DFT results

Formula; Symmetry; Theory; Result
intermetallic BaSn2; Fd-3m; DFT-r2SCAN; "electric field gradient V_zz at Ba 0.00 ×10²¹ V/m²; electric field gradient V_zz at Sn 13.8 ×10²¹ V/m²; EFG asymmetry (Sn) 0.00"
La3NiIn5; P-62m; DFT-r2SCAN; "electric field gradient V_zz at La -6.56 ×10²¹ V/m²; EFG asymmetry (La) 0.16; La quadrupolar coupling magnitude 32.7 MHz; max. NQR freq. (La) 6.99 MHz; electric field gradient V_zz at Ni 2.96 ×10²¹ V/m²; EFG asymmetry (Ni) 0.00"
PrCdAsO; P4/nmm; DFT-r2SCAN; "electric field gradient V_zz at Cd -2.25 ×10²¹ V/m²; EFG asymmetry (Cd) 0.00; electric field gradient V_zz at As 5.56 ×10²¹ V/m²; EFG asymmetry (As) 0.00; As quadrupolar coupling magnitude 41.8 MHz; max. NQR freq. (As) 20.9 MHz"
intermetallic Sr2Pt4InAl3; P-4m2; DFT-r2SCAN; "electric field gradient V_zz at Sr 2.40 ×10²¹ V/m²; EFG asymmetry (Sr) 0.21; Sr quadrupolar coupling magnitude 17.7 MHz; max. NQR freq. (Sr) 2.94 MHz; electric field gradient V_zz at In 1.37 ×10²¹ V/m²; EFG asymmetry (In) 0.00"
Ag2TaNbO6 (silver tantalum niobium oxide); P2_12_12; DFT-r2SCAN; "electric field gradient V_zz at Ta 5.04 ×10²¹ V/m²; EFG asymmetry (Ta) 0.69; Ta quadrupolar coupling magnitude 386 MHz; max. NQR freq. (Ta) 78.6 MHz; electric field gradient V_zz at Nb 1.86 ×10²¹ V/m²; EFG asymmetry (Nb) 0.87"
struvite-type TlMgPO4·6H2O; -; r2SCAN+rVV10; "electric field gradient V_zz at P -0.73 ×10²¹ V/m²; EFG asymmetry (P) 0.82"
NaSb2F7·H2O; P2_1/c; DFT-r2SCAN; "electric field gradient V_zz at Na 0.53 ×10²¹ V/m²; EFG asymmetry (Na) 0.97; Na quadrupolar coupling magnitude 1.32 MHz; max. NQR freq. (Na) 0.757 MHz; electric field gradient V_zz at O -12.0 ×10²¹ V/m²; EFG asymmetry (O) 0.92"
intermetallic MnNiRh14; P4/mmm; DFT-r2SCAN; "electric field gradient V_zz at Mn -0.75 ×10²¹ V/m²; EFG asymmetry (Mn) 0.00; Mn quadrupolar coupling magnitude 5.95 MHz; max. NQR freq. (Mn) 1.79 MHz; electric field gradient V_zz at Ni -0.67 ×10²¹ V/m²; EFG asymmetry (Ni) 0.00"
Y4SbPTe2; P2/m; r2SCAN+rVV10; "electric field gradient V_zz at Sb 1.06 ×10²¹ V/m²; EFG asymmetry (Sb) 0.60; Sb quadrupolar coupling magnitude 13.9 MHz; max. NQR freq. (Sb) 3.93 MHz; electric field gradient V_zz at P -0.50 ×10²¹ V/m²; EFG asymmetry (P) 0.48"
Mg3GaN (magnesium gallium nitride); Pm-3m; DFT-r2SCAN; "electric field gradient V_zz at Mg -3.74 ×10²¹ V/m²; EFG asymmetry (Mg) 0.00; Mg quadrupolar coupling magnitude 18.0 MHz; max. NQR freq. (Mg) 5.40 MHz; electric field gradient V_zz at Ga 0.00 ×10²¹ V/m²; electric field gradient V_zz at N 0.00 ×10²¹ V/m²"
SrCuScTe3 (strontium copper scandium telluride); P2_1/m; r2SCAN+rVV10; "electric field gradient V_zz at Sr 1.66 ×10²¹ V/m²; EFG asymmetry (Sr) 0.98; Sr quadrupolar coupling magnitude 12.3 MHz; max. NQR freq. (Sr) 1.88 MHz; electric field gradient V_zz at Cu 1.27 ×10²¹ V/m²; EFG asymmetry (Cu) 0.31"
intermetallic Y2Ni2Cu; C2/c; DFT-r2SCAN; "electric field gradient V_zz at Y 5.75 ×10²¹ V/m²; EFG asymmetry (Y) 0.36; electric field gradient V_zz at Ni 4.86 ×10²¹ V/m²; EFG asymmetry (Ni) 0.43; Ni quadrupolar coupling magnitude 19.0 MHz; max. NQR freq. (Ni) 9.81 MHz"
intermetallic Nb6NiPd; I4/mmm; DFT-r2SCAN; "electric field gradient V_zz at Ni -1.15 ×10²¹ V/m²; EFG asymmetry (Ni) 0.00; Ni quadrupolar coupling magnitude 4.49 MHz; max. NQR freq. (Ni) 2.24 MHz; electric field gradient V_zz at Pd -4.01 ×10²¹ V/m²; EFG asymmetry (Pd) 0.00"
intermetallic Ca3Ir4Sn4; I-43m; DFT-r2SCAN; "electric field gradient V_zz at Ca -5.46 ×10²¹ V/m²; EFG asymmetry (Ca) 0.00; Ca quadrupolar coupling magnitude 5.39 MHz; max. NQR freq. (Ca) 1.15 MHz; electric field gradient V_zz at Sn -24.3 ×10²¹ V/m²; EFG asymmetry (Sn) 0.00"
NaIrF6 (sodium iridium fluoride); C2/m; DFT-r2SCAN; "electric field gradient V_zz at Na -0.31 ×10²¹ V/m²; EFG asymmetry (Na) 0.70; Na quadrupolar coupling magnitude 0.790 MHz; max. NQR freq. (Na) 0.426 MHz"
Sr3Mg3Ga2; Pnma; DFT-r2SCAN; "electric field gradient V_zz at Ga 1.44 ×10²¹ V/m²; EFG asymmetry (Ga) 0.87; Ga quadrupolar coupling magnitude 5.97 MHz; max. NQR freq. (Ga) 3.34 MHz"
SrGeSe2; C2/c; r2SCAN+rVV10; "electric field gradient V_zz at Sr 1.74 ×10²¹ V/m²; EFG asymmetry (Sr) 0.30; Sr quadrupolar coupling magnitude 12.9 MHz; max. NQR freq. (Sr) 2.13 MHz; electric field gradient V_zz at Ge 10.7 ×10²¹ V/m²; EFG asymmetry (Ge) 0.42"
intermetallic Sr3AgGa2; Cmmm; DFT-r2SCAN; "electric field gradient V_zz at Ag -1.20 ×10²¹ V/m²; EFG asymmetry (Ag) 0.15; electric field gradient V_zz at Ga -0.71 ×10²¹ V/m²; EFG asymmetry (Ga) 0.65; Ga quadrupolar coupling magnitude 2.96 MHz; max. NQR freq. (Ga) 1.58 MHz"
SrRhSi3 (strontium rhodium silicide); I4mm; DFT-r2SCAN; "electric field gradient V_zz at Sr 2.09 ×10²¹ V/m²; EFG asymmetry (Sr) 0.00; Sr quadrupolar coupling magnitude 15.4 MHz; max. NQR freq. (Sr) 2.57 MHz; electric field gradient V_zz at Rh -2.61 ×10²¹ V/m²; EFG asymmetry (Rh) 0.00"
PtGaO2 (platinum gallium oxide); R-3m; DFT-r2SCAN; "electric field gradient V_zz at Ga 2.38 ×10²¹ V/m²; EFG asymmetry (Ga) 0.00; Ga quadrupolar coupling magnitude 9.85 MHz; max. NQR freq. (Ga) 4.93 MHz; electric field gradient V_zz at O 5.92 ×10²¹ V/m²; EFG asymmetry (O) 0.00"
intermetallic TiNb2Ir3; Cmmm; DFT-r2SCAN; "electric field gradient V_zz at Ti 0.47 ×10²¹ V/m²; EFG asymmetry (Ti) 0.58; Ti quadrupolar coupling magnitude 2.83 MHz; max. NQR freq. (Ti) 0.585 MHz"
RbLaHgS3 (rubidium lanthanum mercury sulfide); Cmcm; r2SCAN+rVV10; "electric field gradient V_zz at Rb 0.50 ×10²¹ V/m²; EFG asymmetry (Rb) 0.75; Rb quadrupolar coupling magnitude 1.61 MHz; max. NQR freq. (Rb) 0.874 MHz; electric field gradient V_zz at La -4.75 ×10²¹ V/m²; EFG asymmetry (La) 0.82"
K2BrClF8; Immm; DFT-r2SCAN; "electric field gradient V_zz at K -0.99 ×10²¹ V/m²; EFG asymmetry (K) 0.19; K quadrupolar coupling magnitude 1.44 MHz; max. NQR freq. (K) 0.726 MHz; electric field gradient V_zz at Br -157 ×10²¹ V/m²; EFG asymmetry (Br) 0.01"
intermetallic LaMgSn6; P4/mmm; DFT-r2SCAN; "electric field gradient V_zz at La 3.25 ×10²¹ V/m²; EFG asymmetry (La) 0.00; La quadrupolar coupling magnitude 16.2 MHz; max. NQR freq. (La) 3.47 MHz; electric field gradient V_zz at Mg 0.03 ×10²¹ V/m²"